Within PBEsol, the Ta-Ni-Pd compound Ta2Ni5Pd5 in Pmmm ([010] axis strained uniaxially by -3%) is found to have a density of states within about 0.4 eV of the Fermi level of 0.770 states/eV per atom, an energy relative to the unstrained cell of 6.825 meV/atom and a uniaxial stress, positive in tension of -5.300 GPa.

the Fe-Co-Pd compound Fe9Co2Pd in P4/mmm was studied in r²SCAN, where its transverse speed of sound in a polycrystal equals 3.300 km/s and its elastic Debye temperature equals 479.1 K.

Within HSE06, the magnesium gold indium sulfide Mg2AuInS4 in I-42m is found to have an electron effective mass of 0.21 electron masses.

Within PBEsol, Sn5STe4 in R3m ((11-20) biaxial strain, ε = +1%) is found to have a volume of 29.8 Å³ per atom.

Within PBEsol, CsAlAsH in P3m1 ((0001) biaxial strain, ε = +1.6%) is found to have a hole mass (harmonic mean over directions) of 1.558 m_e, an energy relative to the unstrained cell of 3.322 meV/atom and a mean in-plane stress, positive in tension of 1.355 GPa.

C2Cl4N3P in Cmcm was studied in rVV10, where its formation energy equals -0.25 eV per atom.

Within r²SCAN, ScInN2 in Cm is found to have a volume of 12.1 Å³ per atom.

Within r²SCAN, the indium gallium aluminum nitride InGa3Al4N8 in P3m1 ([0001] axis strained uniaxially by +1.5%) is found to have a calculated smallest direct gap of 1.607 eV.